plasma-free ALD of W onto W(110) from (η5-C5H5)2WH2 and HCOOH, dosed in that order, doses: 10 Pa for 2 s then 100 Pa for 10 s, with 5 s purges | a mean-field microkinetic model on optB88-vdW//rev-vdW-DF2 (worse than guessing on published processes) (remark: this model missed its lab check; the precursor already loosens a ligand as it lands; the model has no sink for the precursor's carbon, so any that stays limits growth; saturation is unsure, as dense layers rebuild the surface; no growth of W, with solid C favoured; that may be false, as this functional puts deposition too far uphill) | net W gain per ALD cycle at a substrate temperature of 100 °C: 0.00 atoms/nm² | net W gain per ALD cycle at a substrate temperature of 200 °C: 0.00 atoms/nm² | net W gain per ALD cycle at a substrate temperature of 300 °C: 0.00 atoms/nm² | net W gain per ALD cycle at a substrate temperature of 400 °C: 0.00 atoms/nm²